Simulation summary

| Formula | Case | Theory | Remark | Result |
|---|---|---|---|---|
| isolated system of one neutral indium atom and one neutral hafnium atom | lowest electronic state found, classical scattering by the repulsive part of the potential, by centre-of-mass energy | scalar-relativistic Hartree-Fock | not checked against measurements | momentum-transport cross section for collisions at 100 eV 5.51 Å²; momentum-transport cross section for collisions at 300 eV 3.49 Å²; momentum-transport cross section for collisions at 1000 eV 2.01 Å²; momentum-transport cross section for collisions at 3000 eV 1.13 Å² |
| isolated system of one neutral tin atom and one neutral iridium atom | lowest electronic state found, classical scattering by the repulsive part of the potential, by centre-of-mass energy | scalar-relativistic LDA | not checked against measurements | momentum-transport cross section for collisions at 100 eV 5.51 Å²; momentum-transport cross section for collisions at 300 eV 3.67 Å²; momentum-transport cross section for collisions at 1000 eV 2.13 Å²; momentum-transport cross section for collisions at 3000 eV 1.20 Å² |
| isolated system of one neutral beryllium atom and one neutral chromium atom | lowest electronic state found, classical scattering by the repulsive part of the potential, by centre-of-mass energy | scalar-relativistic PBE0 | not checked against measurements | momentum-transport cross section for collisions at 100 eV 1.70 Å²; momentum-transport cross section for collisions at 300 eV 0.892 Å²; momentum-transport cross section for collisions at 1000 eV 0.364 Å²; momentum-transport cross section for collisions at 3000 eV 0.141 Å² |
| an isolated pair of neutral Ar and Sb atoms | lowest electronic state found, classical scattering by the repulsive part of the potential, by centre-of-mass energy | scalar-relativistic Hartree-Fock | not checked against measurements | momentum-transport cross section for collisions at 100 eV 4.80 Å²; momentum-transport cross section for collisions at 300 eV 2.78 Å²; momentum-transport cross section for collisions at 1000 eV 1.41 Å²; momentum-transport cross section for collisions at 3000 eV 0.684 Å² |
| isolated system of one neutral zinc atom and one neutral gallium atom | lowest electronic state found, classical scattering by the repulsive part of the potential, by centre-of-mass energy | scalar-relativistic MP2 | not checked against measurements; less sure, as one determinant describes the pair poorly | momentum-transport cross section for collisions at 300 eV 2.31 Å² |
| isolated system of one neutral magnesium atom and one neutral chromium atom | lowest electronic state found, classical scattering by the repulsive part of the potential, by centre-of-mass energy | scalar-relativistic r2SCAN | not checked against measurements | momentum-transport cross section for collisions at 100 eV 3.02 Å²; momentum-transport cross section for collisions at 300 eV 1.64 Å²; momentum-transport cross section for collisions at 1000 eV 0.736 Å²; momentum-transport cross section for collisions at 3000 eV 0.334 Å² |
| isolated system of one neutral manganese atom and one neutral indium atom | lowest electronic state found, classical scattering by the repulsive part of the potential, by centre-of-mass energy | scalar-relativistic ωB97M-V | not checked against measurements | momentum-transport cross section for collisions at 100 eV 4.49 Å²; momentum-transport cross section for collisions at 300 eV 2.70 Å²; momentum-transport cross section for collisions at 1000 eV 1.43 Å²; momentum-transport cross section for collisions at 3000 eV 0.761 Å² |
| isolated system of one neutral zinc atom and one neutral rhodium atom | lowest electronic state found, classical scattering by the repulsive part of the potential, by centre-of-mass energy | scalar-relativistic PBE0 | not checked against measurements | momentum-transport cross section for collisions at 100 eV 4.16 Å²; momentum-transport cross section for collisions at 300 eV 2.61 Å²; momentum-transport cross section for collisions at 1000 eV 1.43 Å²; momentum-transport cross section for collisions at 3000 eV 0.785 Å² |
| an isolated pair of neutral Li and Sc atoms | lowest electronic state found, classical scattering by the repulsive part of the potential, by centre-of-mass energy | scalar-relativistic PBE0 | not checked against measurements | momentum-transport cross section for collisions at 100 eV 1.65 Å²; momentum-transport cross section for collisions at 300 eV 0.758 Å²; momentum-transport cross section for collisions at 1000 eV 0.292 Å²; momentum-transport cross section for collisions at 3000 eV 0.0998 Å² |
| isolated system of one neutral oxygen atom and one neutral hafnium atom | lowest electronic state found, classical scattering by the repulsive part of the potential, by centre-of-mass energy | scalar-relativistic ωB97M-V | not checked against measurements | momentum-transport cross section for collisions at 100 eV 2.71 Å²; momentum-transport cross section for collisions at 300 eV 1.71 Å²; momentum-transport cross section for collisions at 1000 eV 0.901 Å²; momentum-transport cross section for collisions at 3000 eV 0.438 Å² |
| isolated system of one neutral beryllium atom and one neutral oxygen atom | lowest electronic state found, classical scattering by the repulsive part of the potential, by centre-of-mass energy | scalar-relativistic r2SCAN | not checked against measurements | momentum-transport cross section for collisions at 100 eV 1.08 Å²; momentum-transport cross section for collisions at 300 eV 0.460 Å²; momentum-transport cross section for collisions at 1000 eV 0.159 Å²; momentum-transport cross section for collisions at 3000 eV 0.0494 Å² |
| isolated system of one neutral arsenic atom and one neutral tellurium atom | lowest electronic state found, classical scattering by the repulsive part of the potential, by centre-of-mass energy | scalar-relativistic Hartree-Fock | not checked against measurements | momentum-transport cross section for collisions at 100 eV 4.97 Å²; momentum-transport cross section for collisions at 300 eV 3.09 Å²; momentum-transport cross section for collisions at 1000 eV 1.72 Å²; momentum-transport cross section for collisions at 3000 eV 0.897 Å² |
| isolated system of one neutral fluorine atom and one neutral thallium atom | lowest electronic state found, classical scattering by the repulsive part of the potential, by centre-of-mass energy | scalar-relativistic ωB97M-V | not checked against measurements | momentum-transport cross section for collisions at 100 eV 3.47 Å²; momentum-transport cross section for collisions at 300 eV 2.10 Å²; momentum-transport cross section for collisions at 1000 eV 1.08 Å²; momentum-transport cross section for collisions at 3000 eV 0.528 Å² |
| isolated system of one neutral carbon atom and one neutral nickel atom | lowest electronic state found, classical scattering by the repulsive part of the potential, by centre-of-mass energy | scalar-relativistic ωB97M-V | not checked against measurements | momentum-transport cross section for collisions at 100 eV 1.78 Å²; momentum-transport cross section for collisions at 300 eV 1.06 Å²; momentum-transport cross section for collisions at 1000 eV 0.507 Å²; momentum-transport cross section for collisions at 3000 eV 0.209 Å² |
| an isolated pair of neutral Ne and Cl atoms | lowest electronic state found, classical scattering by the repulsive part of the potential, by centre-of-mass energy | scalar-relativistic MP2 | not checked against measurements | momentum-transport cross section for collisions at 100 eV 2.31 Å²; momentum-transport cross section for collisions at 300 eV 1.31 Å² |
| isolated system of one neutral strontium atom and one neutral lutetium atom | lowest electronic state found, classical scattering by the repulsive part of the potential, by centre-of-mass energy | scalar-relativistic CCSD(T) | not checked against measurements; less sure, as one determinant describes the pair poorly | momentum-transport cross section for collisions at 100 eV 5.14 Å²; momentum-transport cross section for collisions at 300 eV 3.21 Å²; momentum-transport cross section for collisions at 1000 eV 1.80 Å²; momentum-transport cross section for collisions at 3000 eV 1.00 Å² |
| isolated system of one neutral neon atom and one neutral palladium atom | lowest electronic state found, classical scattering by the repulsive part of the potential, by centre-of-mass energy | scalar-relativistic MP2 | not checked against measurements | momentum-transport cross section for collisions at 100 eV 3.20 Å²; momentum-transport cross section for collisions at 300 eV 1.88 Å²; momentum-transport cross section for collisions at 1000 eV 0.942 Å²; momentum-transport cross section for collisions at 3000 eV 0.443 Å² |
| isolated system of one neutral mercury atom and one neutral bismuth atom | lowest electronic state found, classical scattering by the repulsive part of the potential, by centre-of-mass energy | scalar-relativistic r2SCAN | not checked against measurements | momentum-transport cross section for collisions at 100 eV 6.33 Å²; momentum-transport cross section for collisions at 300 eV 4.25 Å²; momentum-transport cross section for collisions at 1000 eV 2.52 Å²; momentum-transport cross section for collisions at 3000 eV 1.44 Å² |
| isolated system of one neutral iron atom and one neutral tin atom | lowest electronic state found, classical scattering by the repulsive part of the potential, by centre-of-mass energy | scalar-relativistic LDA | not checked against measurements | momentum-transport cross section for collisions at 100 eV 4.33 Å²; momentum-transport cross section for collisions at 300 eV 2.73 Å²; momentum-transport cross section for collisions at 1000 eV 1.45 Å²; momentum-transport cross section for collisions at 3000 eV 0.776 Å² |
| isolated system of one neutral oxygen atom and one neutral strontium atom | lowest electronic state found, classical scattering by the repulsive part of the potential, by centre-of-mass energy | scalar-relativistic MP2 | not checked against measurements | momentum-transport cross section for collisions at 100 eV 2.62 Å²; momentum-transport cross section for collisions at 300 eV 1.60 Å²; momentum-transport cross section for collisions at 1000 eV 0.770 Å²; momentum-transport cross section for collisions at 3000 eV 0.341 Å² |
| an isolated pair of neutral Ga and Sb atoms | lowest electronic state found, classical scattering by the repulsive part of the potential, by centre-of-mass energy | scalar-relativistic PBE0 | not checked against measurements | momentum-transport cross section for collisions at 100 eV 4.47 Å²; momentum-transport cross section for collisions at 300 eV 2.89 Å²; momentum-transport cross section for collisions at 1000 eV 1.62 Å²; momentum-transport cross section for collisions at 3000 eV 0.848 Å² |
| isolated system of one neutral gallium atom and one neutral iridium atom | lowest electronic state found, classical scattering by the repulsive part of the potential, by centre-of-mass energy | scalar-relativistic PBE0 | not checked against measurements | momentum-transport cross section for collisions at 100 eV 4.53 Å²; momentum-transport cross section for collisions at 300 eV 2.93 Å²; momentum-transport cross section for collisions at 1000 eV 1.67 Å²; momentum-transport cross section for collisions at 3000 eV 0.944 Å² |
| isolated system of one neutral potassium atom and one neutral tantalum atom | lowest electronic state found, classical scattering by the repulsive part of the potential, by centre-of-mass energy | scalar-relativistic MP2 | not checked against measurements; less sure, as one determinant describes the pair poorly | momentum-transport cross section for collisions at 100 eV 4.29 Å²; momentum-transport cross section for collisions at 300 eV 2.62 Å²; momentum-transport cross section for collisions at 1000 eV 1.42 Å² |
| isolated system of one neutral boron atom and one neutral platinum atom | lowest electronic state found, classical scattering by the repulsive part of the potential, by centre-of-mass energy | scalar-relativistic MP2 | not checked against measurements | momentum-transport cross section for collisions at 100 eV 2.51 Å²; momentum-transport cross section for collisions at 300 eV 1.53 Å²; momentum-transport cross section for collisions at 1000 eV 0.741 Å²; momentum-transport cross section for collisions at 3000 eV 0.339 Å² |
| isolated system of one neutral copper atom and one neutral niobium atom | lowest electronic state found, classical scattering by the repulsive part of the potential, by centre-of-mass energy | scalar-relativistic LDA | not checked against measurements | momentum-transport cross section for collisions at 100 eV 3.80 Å²; momentum-transport cross section for collisions at 300 eV 2.42 Å²; momentum-transport cross section for collisions at 1000 eV 1.38 Å²; momentum-transport cross section for collisions at 3000 eV 0.740 Å² |
| isolated system of one neutral chromium atom and one neutral rhenium atom | lowest electronic state found, classical scattering by the repulsive part of the potential, by centre-of-mass energy | scalar-relativistic LDA | not checked against measurements | momentum-transport cross section for collisions at 100 eV 3.79 Å²; momentum-transport cross section for collisions at 300 eV 2.56 Å²; momentum-transport cross section for collisions at 1000 eV 1.51 Å²; momentum-transport cross section for collisions at 3000 eV 0.833 Å² |
| isolated system of one neutral oxygen atom and one neutral potassium atom | lowest electronic state found, classical scattering by the repulsive part of the potential, by centre-of-mass energy | scalar-relativistic LDA | not checked against measurements | momentum-transport cross section for collisions at 100 eV 2.04 Å²; momentum-transport cross section for collisions at 300 eV 1.21 Å²; momentum-transport cross section for collisions at 1000 eV 0.543 Å²; momentum-transport cross section for collisions at 3000 eV 0.215 Å² |
| an isolated pair of neutral F and Mn atoms | lowest electronic state found, classical scattering by the repulsive part of the potential, by centre-of-mass energy | scalar-relativistic r2SCAN | not checked against measurements | momentum-transport cross section for collisions at 100 eV 2.19 Å²; momentum-transport cross section for collisions at 300 eV 1.24 Å²; momentum-transport cross section for collisions at 1000 eV 0.619 Å²; momentum-transport cross section for collisions at 3000 eV 0.271 Å² |
| single gas-phase pair of neutral Ni atoms | lowest electronic state found, classical scattering by the repulsive part of the potential, by centre-of-mass energy | scalar-relativistic LDA | not checked against measurements | momentum-transport cross section for collisions at 100 eV 3.20 Å²; momentum-transport cross section for collisions at 300 eV 2.03 Å²; momentum-transport cross section for collisions at 1000 eV 1.08 Å²; momentum-transport cross section for collisions at 3000 eV 0.571 Å² |
| isolated system of one neutral sodium atom and one neutral yttrium atom | lowest electronic state found, classical scattering by the repulsive part of the potential, by centre-of-mass energy | scalar-relativistic ωB97M-V | not checked against measurements | momentum-transport cross section for collisions at 100 eV 3.47 Å²; momentum-transport cross section for collisions at 300 eV 1.90 Å²; momentum-transport cross section for collisions at 1000 eV 0.942 Å²; momentum-transport cross section for collisions at 3000 eV 0.429 Å² |
| isolated system of one neutral potassium atom and one neutral calcium atom | lowest electronic state found, classical scattering by the repulsive part of the potential, by centre-of-mass energy | scalar-relativistic ωB97M-V | not checked against measurements | momentum-transport cross section for collisions at 100 eV 3.78 Å²; momentum-transport cross section for collisions at 300 eV 2.05 Å²; momentum-transport cross section for collisions at 1000 eV 0.952 Å²; momentum-transport cross section for collisions at 3000 eV 0.417 Å² |
| isolated system of one neutral potassium atom and one neutral nickel atom | lowest electronic state found, classical scattering by the repulsive part of the potential, by centre-of-mass energy | scalar-relativistic MP2 | not checked against measurements; less sure, as one determinant describes the pair poorly; far from CCSD(T), as second order isn't enough | momentum-transport cross section for collisions at 100 eV 3.00 Å²; momentum-transport cross section for collisions at 300 eV 1.82 Å²; momentum-transport cross section for collisions at 1000 eV 0.988 Å²; momentum-transport cross section for collisions at 3000 eV 0.481 Å² |